crystal	method	calculated band gap [eV]
potassium nitrate-IV	HSE06	4.90